Simulation summary

Within PBEsol+DMFT at 600 K, pyrochlore Lu₂O₇V₂ (double counting: following, kelvin: 600) is found to have a share of the density of states projected onto magnetic ions at the poorer gap edge in dynamical mean-field theory (0 if there is no gap or a wide band sets it) of 84 %.
Within HSE06 hybrid DFT, CsFe₂Se₂Te in Cmcm, No. 63 is found to have a computed Eg (direct) of 1.93 eV.